r2SCAN+rVV10 predicts that the (010) surface of Ag3CuSi2Te6 [P-1] has a γ_surf of 0.27 J m⁻². r2SCAN+rVV10 predicts that the (001) K₂ZnV₂O₇ surface [P4₂/mnm] (remark: may be polar) has a γ_surf of 1.39 J m⁻². r2SCAN+D4 gives the (0001) surface of Ti2CBr2 [P-3m1] a γ_surf of 0.12 J m⁻². r2SCAN predicts that the (101̄0) Zr₃S₂ surface [P6₃/mmc] has a γ_surf of 1.68 J m⁻². r2SCAN predicts that the (105) SrPt₂As₂ surface [I4/mmm] (remark: perhaps lowered by a distortion) has a γ_surf of 0.44 J m⁻². r2SCAN predicts that the (021) Ta₃Ge surface [Cmcm] has a γ_surf of 2.59 J m⁻². r2SCAN gives the (112̄2) BaAg₉ surface [P3̄1m] a γ_surf of 0.73 J m⁻². r2SCAN+rVV10 gives the (101) TlNbSe₃ surface [P2₁2₁2₁] a γ_surf of 0.34 J m⁻².